{"compound": "freestanding Hf0.5Zr0.5O2 membrane with (011) faces and 8 cation layers, derived from the polar oIII polymorph (Pca2_1)", "system": "polar axis c, Hf and Zr in alternate planes, with 3 HF taken up on each face per 37 Å² cell", "method": "LDA on r2SCAN+rVV10 geometries", "remark": "not checked against measurements", "total energy of the corresponding bulk phase relative to the bulk m-phase (P21/c) [meV per cation]": 43.3}
{"compound": "freestanding (001)-oriented nonpolar Pbcn HfO2 thin film with a thickness of 2 cation layers", "system": "indexed on a 4.9 × 5.7 × 5.2 Å cell, bare", "method": "LDA on r2SCAN+rVV10 geometries", "remark": "not checked against measurements", "total energy of the corresponding bulk phase relative to the bulk m-phase (P21/c) [meV per cation]": 184.9}
{"compound": "freestanding ZrO2 membrane with (111) faces and 4 cation layers, derived from the polar oIII polymorph (Pca2_1)", "system": "polar axis c, bare", "method": "LDA on r2SCAN+rVV10 geometries", "remark": "not checked against measurements", "total energy of the corresponding bulk phase relative to the bulk m-phase (P21/c) [meV per cation]": 40.1, "E_vac(P+ face) − E_vac(P− face) [eV]": -0.98}